Calculated properties

methylated amorphous SiO2 (a model of SiOCH), with 2.8 Si-CH3 and 1.4 OH per nm², reaction MeSH → SMe* + H* (by S-H scission, opening one of the surface's Si-O bonds; MeSH = methanethiol), 1.45 nm² cell, gas at 10 Pa by transition-state theory on rev-vdW-DF2//r²SCAN+rVV10 (remark: this method missed its lab check on sticking probabilities; one patch of a glass that a learned potential made; the product can fall back, so it assumes a further step that takes 1 s; the slab may have a lower form) -> log10 of the site-normalised net rate (s⁻¹) at 150 °C, parallel reactions not considered -13.4, log10 of the site-normalised net rate (s⁻¹) at 250 °C, parallel reactions not considered -13.4, log10 of the site-normalised net rate (s⁻¹) at 350 °C, parallel reactions not considered -13.3, log10 of the site-normalised net rate (s⁻¹) at 450 °C, parallel reactions not considered -13.2